| Compound | Space group | Functional | Remark | Net magnetic moment [μB/atom] |
|---|---|---|---|---|
| triclinic La₁₆In₁₅IrO₄₈ | P1̄, No. 2 | r²SCANh | - | 0.00 |
| gamma-nickel orthosilicate | - | HSE06 | - | 0.00 |
| tetragonal PbZn₂O₄ | P4₁22, No. 91 | r²SCAN+rVV10 | - | 0.00 |
| rhombohedral ZnPtO₃ | R3̄, No. 148 | r2SCAN | - | 0.00 |
| monoclinic Sb(SeO₃)F₃ | C2/m, No. 12 | vdW-DF-cx | - | 0.00 |
| Y2AlO4I | Pbcm | r²SCAN+rVV10 | - | 0.00 |
| monoclinic Na₇Ti₁₂O₂₈ | Pm, No. 6 | r2SCAN | the magnetic order is undecided | 0.02 |
| Ba5V5O14 | P-3m1 | r²SCAN+U | the magnetic order is undecided | 0.29 |